We ran r²SCAN on Sc$_8$Fe$_2$Pt (C2/m, no. 12) and found that its average volume of scandium atoms by Bader partitioning is 14.6 Å^3, its average volume of iron atoms by Bader partitioning is 34.5 Å^3 and its average volume of platinum atoms by Bader partitioning is 41.3 Å^3. We ran r²SCAN on Nb$_{12}$Sn$_3$As (Pmmm, no. 47) and found that its EFG V$_{zz}$ (As) is -1.94 ×10²¹ V/m², its As quadrupolar asymmetry parameter η$_Q$ is 0.04, its absolute value of the nuclear quadrupole coupling constant of arsenic is 14.6 MHz and its highest NQR transition frequency for As is 7.31 MHz. When Ba$_2$RhIr (R3m, no. 160) is calculated with r²SCAN+rVV10, the real part ε$_1$ of the complex permittivity for 633 nm light is 5.2 and the optical dielectric constant (imaginary part, 633 nm) is 11. When Au$_2$CdAt$_4$ (I-42m, no. 121) is calculated with HSE, the calculated smallest direct band-gap energy E$_g$,dir is 0.87 eV and the calculated band gap in the presence of spin-orbit coupling is 0.00 eV.